First-principles data

hexagonal Ti5Si3, Ag_Ti (8-fold site), 1 in 30 | r²SCAN+SOC | N(E) within ~0.4 eV of EF 0.660 states/eV per atom
Cu1 Ni4 Zr1 (F-43m, cubic) | r²SCAN+SOC | N(E) within ~0.4 eV of EF 0.660 states/eV per atom
Bi1 Pd14 Zr1 (P4/mmm, tetragonal) | DFT (LDA) | N(E) within ~0.4 eV of EF 1.057 states/eV per atom
Nb8 Ta3 (C2/m, monoclinic), Hf_Ta (site 1 of 2), 11.1% Hf | optPBE-vdW | N(E) within ~0.4 eV of EF 1.413 states/eV per atom
La2AuGe (P21/m), neutral Ar interstitial, 32-atom cell | DFT-HSE06 | N(E) within ~0.4 eV of EF 0.709 states/eV per atom
ordered Zr0.5Ti0.5Mn2 (P-3m1, trigonal) | DFT-HSE06 | N(E) within ~0.4 eV of EF 0.808 states/eV per atom
Co4 Ge2 Si2 Zr3 (Immm, orthorhombic), V_Si⁰, 33-atom cell | DFT-HSE06 | N(E) within ~0.4 eV of EF 0.438 states/eV per atom
CuAu-type NbIr, Ca_Ir, 1 in 16 | DFT-HSE06 | N(E) within ~0.4 eV of EF 0.568 states/eV per atom
TaTi5O12 (C2/m), neutral Ti vacancy (site 1 of 3), 36-atom cell | GFN1-xTB (tight binding) | N(E) within ~0.4 eV of EF 0.830 states/eV per atom
NiB (Cmcm) | AM05 | N(E) within ~0.4 eV of EF 0.316 states/eV per atom
1T-SiTe2, Bi_Te, 1 in 36 | r²SCAN+rVV10 (remark: doubtful) | N(E) within ~0.4 eV of EF 0.367 states/eV per atom
Cr3 N4 Nb4 W1 (P4mm, tetragonal), V_Cr⁰ (site 3 of 3), 48-atom cell | DFT-r2SCAN | N(E) within ~0.4 eV of EF 0.374 states/eV per atom